| Formula | Space group | System | Method | Remark | Result |
|---|---|---|---|---|---|
| cyclo[CH2CHCHCHCHCH] adsorbed on Rh(111) precovered with 7.9 CO per nm² | - | cell cross-section 1.01 nm^2 | rev-vdW-DF2 | - | shortest bond from adsorbate C to surface Rh 2.16 Å; longest C-C bond length within the adsorbate 1.50 Å |
| HfSiO<sub>4</sub> in the amorphous state | - | one He atom, most stable location in one simulation box, center-to-nearest-atom distance in undisturbed glass: 2.76 Å, shortest contact: He···O 2.76 Å | r2SCAN on r2SCAN+rVV10 geometries | not checked against measurements; a learned potential made the glass | solution energy (from the free gas, negative if bound) 0.02 eV |
| (0001) plane of graphite | - | one impact of a neutral 30 eV Ar atom, incident along the normal, aimed at a point 0.1 Å from the middle of the widest gap between the top atoms, on a line that passes 1.32 Å from C at the top and 1.36 Å from C at the top, slab at 0 K | r2SCAN molecular dynamics | one trajectory, not a mean | kinetic energy of the atoms that stay (at the run's end, after 196 fs) 12.29 eV; gain in potential energy (at the run's end, after 196 fs) 8.01 eV; energy carried off by the damping that stands for the surrounding solid (at the run's end, after 196 fs) 6.35 eV |
| wurtzite BeO | - | Cl interstitial | r2SCAN with HSE06 band edges | a lower state may be missing; the guest may have taken a host atom's site | zero phonon line (electron capture at charge 0) 5.17 eV; relaxation energy (electron capture at charge 0) 2.38 eV; mean phonon energy (electron capture at charge 0) 108 meV; lower bound on the Huang Rhys factor (electron capture at charge 0) 22.0; classical barrier to nonradiative capture (electron capture at charge 0) 0.82 eV; emission width at 300 K (electron capture at charge 0) 1.21 eV |
| amorphous Al<sub>2</sub>O<sub>3</sub> film surface with an areal OH density of 7.2/nm² | - | reaction O-H* + BCl3 → O-BCl2* + HCl, simulation cell cross-section 1.11 nm² | ωB97M-V//r2SCAN+rVV10 | r2SCAN+rVV10 missed its lab check on barriers; a lower path may exist; one patch of a glass that a learned potential made; other bonds change too; the saddle may be that of another motion; the slab has a lower form | transition-state energy (relative to the separated reactants) -1.30 eV |
| clean Ru(0001) surface | - | reaction Ru(tmm)(CO)3 → C7H5O3Ru* + H* (by C-H scission; Ru(tmm)(CO)3 = tricarbonyl(trimethylenemethane)ruthenium) at a full inhibitor layer of thiophene (bound by thiophene → C4H4S*; 2.5 per nm²), less one molecule per cell,, simulation cell cross-section 1.57 nm² | rev-vdW-DF2//r2SCAN+rVV10 | not checked against measurements | reaction energy (from the separated reactants to the adsorbed products) -1.75 eV |
| phosphorus-doped SiGe (F-43m) with a dopant concentration of 7.3×10²⁰ atoms/cm³ (3.12% of the germanium replaced) | - | long-range-ordered alloy, regularly spaced neutral dopants, constrained to the pristine r2SCAN cell, no SO coupling | LAK on r2SCAN geometries | the same calculation in HSE06 missed its lab check | optical effective mass (undoped host with as many electrons in rigid bands) 0.376 m_e; unscreened plasma energy (undoped host with as many electrons in rigid bands) 1.64 eV |
| clean RuAl(110) | - | surface Al atom (bonded to 6 Ru and 4 Al, and to Al of the adsorbate; 0.1 Å below the adsorbate-free surface's top heavy atom) beside intact adsorbed AlMeCl2, adsorbate coverage of 1.00 per nm² | RPBE ΔSCF on r2SCAN+rVV10 geometries | its lab check passed, but had no case like this; its calibration, in a metal, may not carry over; at best metastable, as a reacted form is lower | core-level Al 2p3/2 binding energy (from the Fermi level, calibrated to one measured line) 71.84 eV |
| N(CH<sub>3</sub>)<sub>2</sub>(ads) on HfN(100), mixed Hf–N termination | - | cell cross-section 1.03 nm^2 | optB88-vdW//rev-vdW-DF2 | not checked against measurements; a forced packing, past saturation; the program warned about an electronic state | mean formation energy per adsorbate (6.8 per nm², against CH4(g), NH3(g) and H2(g)) 1.26 eV; mean formation energy per adsorbate (7.8 per nm², against CH4(g), NH3(g) and H2(g)) 2.05 eV |
| Re impurity at the bcc-Mo Σ19(116)[1-10] STGB | - | one impurity atom per 0.61 nm² | DFT (PBEsol) | the same calculation in r2SCAN missed its lab check | segregation energy from a substitutional site in bulk Mo (negative if bound) (most stable site) -0.48 eV |
| gas-phase reaction Hf(OMe)4(NHMe2) → Hf(OMe)4 + HNMe2 | - | - | ωB97M-V//PBE0-D3(BJ) | not checked against measurements | bond dissociation enthalpy at 298 K 77.0 kJ/mol; Gibbs energy of reaction at 298 K and 1 bar 30 kJ/mol; Gibbs energy of reaction at 500 K and 1 bar -1 kJ/mol; Gibbs energy of reaction at 700 K and 1 bar -32 kJ/mol |
| Li–Rh pair (neutral atoms, isolated) | - | classical trajectories on the repulsive branch of the lowest potential curve found, at the stated c.m. energy | scalar-relativistic MP2 | not checked against measurements | momentum-transfer cross section (at 100 eV) 1.86 Å²; momentum-transfer cross section (at 300 eV) 1.00 Å²; momentum-transfer cross section (at 1000 eV) 0.444 Å²; momentum-transfer cross section (at 3000 eV) 0.175 Å² |
| gaseous Ru(OAc)3 | - | name: tris(acetato)ruthenium | PBE0-D3(BJ)//ωB97X-D3(BJ) | not checked against measurements | vertical ionization energy 8.18 eV; adiabatic ionization energy 7.89 eV; vertical electron affinity 1.36 eV; adiabatic electron affinity 1.64 eV; anion vertical detachment energy 1.97 eV |
| the gas-phase ligand exchange WOF4 + BH3 → WH(O)F3 + BH2F | - | - | transition-state theory with Eckart tunneling on ωB97M-V//ωB97X-D3(BJ) | not checked against measurements; in ωB97M-V at 300 °C it's limited by collisions, so only an upper bound; overstated, as the saddle lies below the reactants; a second search found a slower path, over a saddle | log10 of the reaction probability per collision (100 °C, high-pressure limit) 0.0; log10 of the reaction probability per collision (200 °C, high-pressure limit) -0.1; log10 of the reaction probability per collision (300 °C, high-pressure limit) -0.2; log10 of the reaction probability per collision (400 °C, high-pressure limit) -0.5 |
| amorphous phase of In-Ga-Zn-O with 2:2:1 cation stoichiometry | - | O atom (bonded to 3 In and 1 Ga; to 2 In and 1 Ga without the defect; 3.64 Å from the defect) at interstitial H (charge +1; as a hydroxyl; nearest metals Zn at 2.4 Å, In at 2.6 Å, In at 2.7 Å, Zn at 2.8 Å and Ga at 2.9 Å) | HSE06 on r2SCAN geometries | such values missed their lab check; a learned potential made the glass; the sign means little, as η is near 1 | quadrupole coupling C_Q of ¹⁷O -2.33 MHz |
| a-InGaZnO<sub>4</sub> (low density, 4.75 g/cc) | - | Ga atom (bonded to 4 O; 3.23 Å from the defect) at an O vacancy holding two H (charge 0; as two H on metals; the missing O was bonded to 2 In, 1 Ga and 1 Zn; nearest metals In at 2.0 Å, Ga at 2.3 Å, In at 2.5 Å, Zn at 2.5 Å and Zn at 3.4 Å) | LAK on r2SCAN geometries | such values missed their lab check; a learned potential made the glass | quadrupole coupling C_Q of ⁷¹Ga 21.2 MHz |
| zinc-blende GaAs | F-43m | vanadium (V, which isn't a vacancy) on Ga's site, with the pure elements as reservoirs | hybrid DFT (HSE06) | a hybrid suits this metal reservoir poorly; not checked against measurements | formation energy with Fermi level in mid gap 0.31 eV; most stable charge with Fermi level in mid gap 0.00 e; formation energy with Fermi level at valence band top (charge 0) 0.31 eV; formation energy with Fermi level at valence band top (charge -1) 1.55 eV |
| unimolecular decomposition of BH<sub>2</sub>(NH<sub>3</sub>)(g) to BH(NH<sub>3</sub>)(g) and H(g) | - | - | PBE0-D3(BJ)//ωB97X-D3(BJ) | not checked against measurements; a ground state's spin is unsure | bond dissociation energy at 0 K 4.31 eV |
| low quartz (SiO<sub>2</sub>) | - | O self-interstitial, charge -1, spin 1/2, about C1 symmetry, nucleus: O with 2 Si at 1.70 to 1.82 Å, part of the defect and with the most spin | r2SCAN on HSE06 geometries | in a test radical the isotropic part was over 25% off the all-electron value | isotropic ¹⁷O hyperfine coupling a -50.4 MHz; axial ¹⁷O hyperfine coupling b (A∥ = a + 2b) -90.5 MHz |
| slab model of the tetragonal HfO<sub>2</sub> (112) surface (P42/nmc, free-standing, 8 cation layers) | - | indices for (a, b, c) = (3.6, 3.6, 5.2) Å, 1 NH<sub>3</sub>(ads) per 36 Å² on each side | r2SCAN+rVV10 | not checked against measurements; it may have no barrier to the lower form; only metastable | mean bond length in cation layer 1 (counted from the surface, mean of both faces) 2.085 Å; mean bond length in cation layer 2 (counted from the surface, mean of both faces) 2.104 Å; mean bond length in cation layer 3 (counted from the surface, mean of both faces) 2.158 Å; mean bond length in cation layer 4 (counted from the surface, mean of both faces) 2.125 Å |
| In<sub>2</sub>O<sub>3</sub> in the amorphous state | - | In atom (bonded to 5 O; 3.78 Å from the defect) at an O vacancy holding one H (charge +1; as H on metal; the missing O was bonded to 3 In; nearest metals In at 2.0 Å, In at 2.2 Å, In at 2.5 Å, In at 3.2 Å and In at 3.7 Å) | LAK on r2SCAN geometries | such values missed their lab check, which had only other elements; a learned potential made the glass | quadrupole coupling C_Q of ¹¹⁵In -302 MHz |
| bare Ru(0001) versus methylated amorphous SiO2 (a model of SiOCH), with 2.8 Si-CH3 and 1.4 OH per nm² | - | initial uptake of tricarbonyl(trimethylenemethane)ruthenium after the inhibitor C6H6 (100 Pa; a layer with a one-molecule gap in each cell wherever it stays), precursor at 10 Pa | transition-state theory on r2SCAN+rVV10 (no better than guessing on published processes) | this method missed its lab check on sticking probabilities; first steps on ideal surfaces, not a film's selectivity; one patch of a glass that a learned potential made; the slab may have a lower form; this approach missed its lab check on selectivity; uptake on Ru(0001) may be too high; uptake on SiOCH may be too low | log10 of the uptake rate on Ru(0001) over that on SiOCH (150 °C) 11.0 |
| Ni(iPr-dad)2 adsorbed on Al/Ni-terminated NiAl(110) precovered with 12.2 Al per nm² | - | 1.64 nm² cell, iPr-dad: 1,4-diisopropyl-1,4-diazabutadiene | rev-vdW-DF2 | this method missed its lab check on clean surfaces | adsorption energy (negative if bound) -1.19 eV |
| gas-phase dissociative ionization e⁻ + Zr(CH2tBu)Cl3 → ZrCl3⁺ + CH2tBu + 2 e⁻ | - | - | PBE0-D3(BJ)//ωB97X-D3(BJ) | not checked against measurements | thermochemical threshold energy at 0 K 10.65 eV |
| the gas-phase dissociative ionization e⁻ + InHEt → InH + C2H5⁺ + 2 e⁻ | - | - | ωB97M-V//ωB97X-D3(BJ) | not checked against measurements | thermochemical threshold energy at 0 K 8.92 eV |
| amorphous In-Ga-Zn oxide (In:Ga:Zn = 2:1:3) | - | Zn atom (bonded to 4 O; 3.49 Å from the defect) at interstitial H (charge -1; as a hydroxyl; nearest metals Zn at 2.5 Å, Zn at 2.6 Å, In at 2.7 Å, In at 2.9 Å and Zn at 2.9 Å) | DFT (r2SCAN) | not checked against measurements; a learned potential made the glass; it may ionize in a larger cell; metals trap two of the electrons, and in HSE06 such forms are almost never as stable as charge +1; without the cell's charged background, about 0.2 eV higher per unit of positive charge; with the core hole its sign may differ | initial-state Zn 1s binding-energy shift (relative to its element's mean in the defect-free film) -0.12 eV; initial-state Zn 1s binding-energy shift (relative to the same atom without the defect) -0.08 eV |
| reaction CH2CH* → CH2C* + H* on Si-terminated ZrSi2(021) (axes c < a < b) | - | - | harmonic transition-state theory on r2SCAN+rVV10//rev-vdW-DF2 | the same calculation in rev-vdW-DF2 missed its lab check on barriers | log10 of the forward rate constant in s⁻¹ (200 °C) 3.8; log10 of the forward rate constant in s⁻¹ (300 °C) 5.4; log10 of the forward rate constant in s⁻¹ (400 °C) 6.5; log10 of the backward rate constant in s⁻¹ (300 °C, per site at unit coverages) 7.3 |
| cubic Au | Fm-3m | exchange of a solute V atom with a neighboring Au vacancy, jump distance 2.92 Å, fractional displacement (0, 0.5, 0.5) | RPBE | not checked against measurements; sensitive to the k-points; not relaxed in its magnetic state | energy barrier 0.78 eV |
| wurtzite ZnO with Sc on 4.17% of the cation sites and compensating vacancies on 2.08% of the cation sites | - | stress-free, one quasi-random Zn45Sc2O48 cell, single domain | r2SCAN+rVV10 | - | clamped-ion elastic constant C33 300 GPa |
| Ti-doped polar orthorhombic ZrO<sub>2</sub> (Pca2₁) with Ti on 6.25% of cation sites | - | uniform switching through the tetragonal structure, (001) film, ε<sub>biax</sub> = -2%, one quasirandom Zr<sub>30</sub>Ti<sub>2</sub>O<sub>64</sub> cell | DFT (PBEsol) | the same calculation in r2SCAN+rVV10 missed its lab check; real films switch at far lower fields | intrinsic coercive field from the path's steepest slope (forward) 9.9 MV/cm; intrinsic coercive field from the path's steepest slope (backward) 11.0 MV/cm |
| cubic Si | Fd-3m | under uniaxial tension along [210], all other stress components relaxed | DFT (r2SCAN) | - | transverse strain (perpendicular to the load and to [001], at 1% tensile strain) -0.1 %; transverse strain (perpendicular to the load and to [001], at 2.5% tensile strain) -0.3 %; transverse strain (perpendicular to the load and to [001], at 5% tensile strain) -0.6 %; transverse strain (perpendicular to the load and to [001], at 7.5% tensile strain) -0.8 %; transverse strain (perpendicular to the load and to [001], at 10% tensile strain) -0.9 %; transverse strain (perpendicular to the load and to [001], at 12.5% tensile strain) -1.0 % |
| the gas-phase dissociative ionization e⁻ + WH2F4 → WH2F3⁺ + F + 2 e⁻ | - | - | r2SCAN-D4//ωB97X-D3(BJ) | not checked against measurements | thermochemical threshold energy at 0 K 13.52 eV |